DFT results

According to r²SCAN, an O atom (neighbours Ga at 1.80 Å (which has 4 O), Ga at 1.85 Å (4 O), In at 2.39 Å (6 O)) in amorphous In-Ga oxide (In:Ga = 1:2) (defect-free, quenched sample 6) (remark: not checked against measurements; a learned potential made the glass) has an O 1s BE shift (initial state only) vs. mean O BE of the defect-free film of 0.16 eV.
According to RPBE on r2SCAN geometries, dissolved In in Mo3Si (Pm-3n) (rich limits set by the pure elements or spontaneous vacancies, ignoring other compounds) (remark: not checked against measurements) has an activation energy for interstitial diffusion at equilibrium under Mo-rich conditions, referenced to the most stable site of 9.30 eV and an activation energy for interstitial diffusion at equilibrium under Si-rich conditions, referenced to the most stable site of 8.07 eV.
According to ωB97M-V//ωB97X-D3(BJ), the gas-phase abstraction TaH3Cp2 + Cl → TaH2Cp2 + HCl (remark: this method missed its lab check on transition metals' reaction enthalpies; strong spin-orbit coupling is left out) has a ΔrH(298 K) of -172.2 kJ mol⁻¹, a ΔGr at 1 bar and 100 °C of -183.0 kJ mol⁻¹, a ΔGr at 1 bar and 200 °C of -185.9 kJ mol⁻¹, a ΔGr at 1 bar and 300 °C of -188.7 kJ mol⁻¹ and a ΔGr at 1 bar and 400 °C of -191.4 kJ mol⁻¹.
At the r2SCAN + one-dimensional multiphonon theory with HSE06 coupling level, the point defect B_Mg in rock salt MgO (net magnetization 0 μB (q = +1), 1 μB (q = 0)) (remark: such values missed their lab check badly, and real capture can be far faster) shows a direct multiphonon hole capture cross-section at 300 K, charge state 0 of 5e-24 cm².
At the rev-vdW-DF2 level, N2 adsorbed on O-precovered Ru(0001) with 9.8 O atoms per nm² (slab cell with a surface area of 1.02 nm²) (remark: this method missed its lab check on clean surfaces) shows an energy of adsorption (negative = exothermic) of -0.56 eV and a change in E_ads with respect to the pristine surface (positive = less strongly bound) of 0.18 eV.
According to RPBE ΔSCF on r2SCAN+rVV10 geometries, an S atom (bonded to 4 W of the surface) of reacted SOCl2 (split into S (on W), O (on W) and 2 × Cl (on W)) on clean W(110) surface (θ = 0.88 nm⁻²) (remark: not checked against measurements; other products may be lower) has a S 2p3/2 CLS after adding the surface's pre-adsorption work function (ref. S bonded to O and 2 Cl in SOCl2 gas) of -7.39 eV.
At the r2SCAN+rVV10 level, the etch step PF3(g) → F (on 1 Ge) + PF2 (on 1 O) (PF3 breaking its P-F bond) on bare rutile GeO2(110) slab (A_cell = 1.07 nm²) (remark: sensitive to the slab's thickness) shows a shift in the cell's outward dipole moment in the adsorbed-product state, referenced to the surface before the step of 0.01 e Å.
According to r2SCAN+rVV10, Hf0.5Zr0.5O2 in the antipolar orthorhombic phase, space group Pbca (No. 61) (in-plane cell vectors of the polar phase's (101) plane scaled by -2% biaxial strain, own orientation of lowest energy, one special quasi-random Hf16Zr16O64 cell) (remark: not checked against measurements) has a shortest cell edge in the pseudocubic setting of 4.939 Å, an intermediate pseudocubic lattice constant of 5.051 Å and a longest pseudocubic axis of 5.233 Å.
According to r²SCAN, an O atom (neighbours Ga at 1.81 Å (which has 4 O), Ga at 2.03 Å (6 O), Ga at 2.05 Å (5 O), Ga at 2.19 Å (5 O); 2.34 Å from the defect) at an O vacancy (charge +2; the missing O was bonded to 3 Ga; nearest metals Ga at 2.1 Å, Ga at 2.5 Å, Ga at 2.8 Å, Ga at 3.1 Å and Ga at 3.2 Å) in a-InGaO (In:Ga = 1:5) (remark: such values missed their lab check; a learned potential made the glass; the sign means little, as η is near 1) has a ¹⁷O QCC (C_Q) of -2.36 MHz and an EFG asymmetry parameter η of 0.98.
According to ωB97X-D3(BJ), the gas-phase proton-transfer reaction Hf(NH2)3I + NH3 → Hf(NH2)4 + HI has a new Hf–N bond length in the first product of 2.05 Å, a first-product Mayer bond order for the newly created Hf–N bond of 1.09, a first product's Hirshfeld charge on hafnium of 0.78 e, a new H–I bond length in the second product of 1.61 Å and a Mayer bond index for the H-I bond formed in the second product of 0.99.
According to r2SCAN-D4//ωB97X-D3(BJ), the homogeneous gas reaction in which In(CH3)3 and SiCl(CH3)3 swap ligands to yield In(CH3)2Cl and Si(CH3)4 (remark: not checked against measurements) has a ΔrH(298 K) of -54.0 kJ mol⁻¹.
At the PW6B95-D3(BJ)//ωB97X-D3(BJ) level, the gas-phase protolysis ReF6 + (CH3)3CNH2 → Re((CH3)3CNH)F5 + HF (remark: the same calculation in ωB97M-V missed its lab check on transition metals' reaction enthalpies; strong spin-orbit coupling is left out) shows a ΔrH(298 K) of -61.9 kJ mol⁻¹.
At the HSE06+D3(BJ) level, a W vacancy near the interface of a-HfO2 on single-layer WSe2 (in monolayer WSe2, 3.2 Å from interface 1, coordinated by 6 Se) (remark: one site in one model; the carrier is trapped on other atoms nearby; not converged with the cell's size; a broken-symmetry spin state; this method missed its lab check; includes rebonding) shows a mass-weighted distortion ΔQ (-2/-4) of 12.1 amu^½ Å.
At the HSE06 on r2SCAN+rVV10 geometries level, the antiparallel AbC AccA stacking of a GaSe-prototype AlS layer on a HfS2 layer (stacking listed bottom to top, anions in uppercase, layers strained to a common in-plane lattice constant) (remark: not checked against measurements) shows a theoretical energy gap of 1.6 eV.
According to DD-r2SCAN, the point defect Pd_Ti in tetragonal SrTiO3 (No. 140) (net magnetization 1 μB (q = -1), 2 μB (q = -2)) (remark: depends on the cell's size; may include a distortion of the host itself; such values missed their lab check) has a vertical emission energy for radiative capture of an electron by the defect in charge state -1 of 0.16 eV, a vertical photoionization energy for electron emission from charge state -2 of 2.57 eV, an Eem^vert (h⁺ capture, initial q = -2) of 1.18 eV and a vertical absorption energy for exciting a valence band electron to the defect at charge -1 of 3.59 eV.
At the ωB97M-V//ωB97X-D3(BJ) level, the post-reaction adduct of Co(acetylacetonate)2 + SiCl4 → Co(acetylacetonate)Cl + SiCl3OC(CH3)(CHC(CH3)(O)) in the gas phase (quartet; acac: acetylacetonate) (remark: not checked against measurements) shows an enthalpy relative to the separated reactants at 298 K of -36.7 kJ mol⁻¹.
According to r2SCAN ΔSCF, an O atom (of a hydroxyl; neighbours Ga at 1.92 Å (which has 3 O), Zn at 2.09 Å (4 O), Zn at 2.11 Å (4 O); H at 0.984 Å; 0.98 Å from the defect) at an O vacancy holding two H (charge +2; as one H on metal and a hydroxyl; the missing O was bonded to 1 Ga and 3 Zn; nearest metals Ga at 1.6 Å, Zn at 2.1 Å, Zn at 2.1 Å, Zn at 2.6 Å and In at 3.4 Å) in amorphous InGaZnO_x (In/Ga/Zn molar ratio 1/3/6) (remark: a learned potential made the glass; without the cell's charged background, about 0.2 eV higher per unit of positive charge) has an O 1s XPS binding energy shift vs. the mean over O atoms in the defect-free film of 2.09 eV.
At the rev-vdW-DF2 on r2SCAN+rVV10 geometries level, single Re atom on free-standing ML 1H-WSe2 with a pair of nearest-neighbour vacant Se columns (remark: the same calculation in r2SCAN+rVV10 missed its lab check) shows an ETS − E_free atom for penetration through the sheet of -5.17 eV and a relative energy of the pass-through transition state (zero: adatom on pristine sheet) of -4.22 eV.
At the r²SCAN level, cleavage fracture on (211) planes in Rh (No. 225) (interlayer spacing 0.78 Å at the cleavage plane) (remark: r2SCAN probably overstates the clean faces' magnetism) shows a traction at a rigid opening displacement of 1.05 Å of 25.8 GPa, a traction at a rigid opening displacement of 1.4 Å of 19.2 GPa, a traction at a rigid opening displacement of 1.9 Å of 11.7 GPa, a traction at a rigid opening displacement of 2.6 Å of 5.26 GPa and a traction at a rigid opening displacement of 3.6 Å of 1.37 GPa.
According to r2SCAN on r2SCAN+rVV10 geometries, one Ar atom in ZrSiO4 in the amorphous state (remark: not checked against measurements; a learned potential made the glass) has a dissolution energy at the most favourable site (referenced to the free gas, negative for binding, 5-cell median) of 0.55 eV.
According to HSE06, Li on Ga's site next to a vacancy of O in β-Ga2O3 (C2/m) (charge +1, spin 1/2, on the Ga site with 4 O at a mean 1.84 Å and the O site with 3 Ga at a mean 1.91 Å, about C1 symmetry, nucleus: Ga with 4 O at 1.83 to 1.86 Å, 3.32 Å from the atom with the most spin) has a ⁶⁹Ga quadrupolar coupling constant CQ of 16.7 MHz, an EFG asymmetry parameter η of 0.89, a spin density integrated over the atom's Voronoi cell of -0.002 electrons, an atomic s spin population ρs (PAW sphere) of -0.001 electrons, a p-projected spin magnetization within the atom's PAW sphere of -0.002 electrons and a Nd↑ − Nd↓ in the atom's PAW sphere of 0.001 electrons.
According to r²SCAN, an O atom (bonded to 1 Ga and 2 Zn; 3.97 Å from the defect) at interstitial H (charge +1; as a hydroxyl; nearest metals Zn at 2.4 Å, Zn at 2.5 Å, Zn at 2.5 Å, Ga at 3.0 Å and Zn at 3.0 Å) in a-GaZnO (Ga:Zn = 1:1) (remark: such values missed their lab check; a learned potential made the glass) has a ¹⁷O QCC (C_Q) of 4.68 MHz and an EFG asymmetry parameter η of 0.74.
At the harmonic transition-state theory on optB88-vdW//rev-vdW-DF2 level, the reaction Si2Cl6* → SiCl2SiCl3* + Cl* on Si-terminated tetragonal MoSi2(112) precovered with 16.9 Si per nm² (1.24 nm² cell) (remark: the same calculation in rev-vdW-DF2 missed its lab check on clean surfaces' barriers; the layer has a lower arrangement that the search missed; the surface itself rearranges; counts from the reactant's rearranged layer; DFT didn't follow the whole path; may be too fast, as any rise to the separated fragments isn't counted) shows a log10 of the reactive sticking coefficient at 300 °C of -0.5.
According to PBEsol, the band of the Ge-H stretch of GeH bonded to three Si (one mode per cell) at the reacting site after the step Si-H* + Hf(NEtMe)4 → Si-Hf(NEtMe)3* + HNEtMe on H-terminated Si0.5Ge0.5(100)-(2×1) (one H per dimer atom) (1.2 nm² per periodic cell) (remark: one random arrangement of the alloy; the product may have lower forms) has a harmonic vibrational wavenumber ν̃ of 1975 cm^-1.